{"compound": "Ru₂Al₃", "space_group": "I4/mmm, tetragonal", "system": "diffusion of interstitial Cl, at the highest saddle for diffusion within the (001) plane, Cl next to 5 Al and 1 Ru, host Ru displaced off the lattice sites", "method": "DFT-r2SCAN", "shortest chlorine-aluminum distance [Å]": 2.08, "shortest chlorine-ruthenium distance [Å]": 2.16, "Cl–vacancy distance (vacancy on the nearest ideal Ru site) [Å]": 1.34, "Cl jump distance [Å]": 1.17}
{"compound": "TiAl₃ (titanium trialuminide)", "space_group": "I4/mmm, tetragonal", "system": "Cl interstitial (Clᵢ), lowest-energy site, Cl coordinated by 3 Al and 2 Ti, host Al pushed off lattice sites", "method": "DFT-r2SCAN", "shortest chlorine-aluminum distance [Å]": 2.09, "shortest chlorine-titanium distance [Å]": 2.29, "Cl–vacancy distance (vacancy on the nearest ideal Al site) [Å]": 1.37}
{"compound": "θ-CuAl₂ (101)[010] symmetric tilt grain boundary with Cl replacing Cu", "system": "with 1.08 solute atoms per square nanometre", "method": "DFT-r2SCAN", "remark": "a lower structure of the clean boundary exists", "minimum Cl-Al internuclear distance [Å]": 2.22, "Bader charge qB of the Cl impurity [e]": -1.11, "additional expansion perpendicular to the boundary plane vs. the clean boundary [Å]": 0.21}
{"compound": "OsAl", "space_group": "Pm-3m", "system": "Cl trapped at a vacancy of Al, Cl next to 4 Al and 3 Os, one Os atom moved from its own site to a site of Al", "method": "DFT-r2SCAN", "shortest chlorine-aluminum distance [Å]": 2.25, "shortest chlorine-osmium distance [Å]": 2.63, "Cl–vacancy distance (vacancy on the nearest ideal Os site) [Å]": 0.70}
{"compound": "RhAl (rhodium aluminide)", "space_group": "Pm3̄m, cubic", "system": "diffusion of interstitial Cl, highest-energy TS for 3D migration, Cl coordination: 4 Al + 2 Rh", "method": "DFT-r2SCAN", "shortest chlorine-aluminum distance [Å]": 2.10, "shortest chlorine-rhodium distance [Å]": 2.14, "shortest distance from Cl to any Rh site of the undistorted host lattice [Å]": 1.56, "Cl jump distance [Å]": 1.26}
{"compound": "Cl substituting for Al at the Σ5 (210)[001] symmetric tilt grain boundary in L12 Al₃Sc", "system": "with 0.89 solute atoms per square nanometre", "method": "DFT-r2SCAN", "minimum Cl-Al internuclear distance [Å]": 2.29, "minimum Cl-Sc internuclear distance [Å]": 2.74, "additional expansion perpendicular to the boundary plane vs. the clean boundary [Å]": 0.06}
{"compound": "IrAl", "space_group": "Pm3̄m, cubic", "system": "Cl interstitial (Clᵢ), lowest-energy site, Cl coordinated by 2 Al and 2 Ir", "method": "DFT-r2SCAN", "remark": "the real crystal is probably full of vacancies, unlike this ideal one", "shortest chlorine-aluminum distance [Å]": 2.08, "shortest chlorine-iridium distance [Å]": 2.17, "shortest distance from Cl to any Ir site of the undistorted host lattice [Å]": 1.67}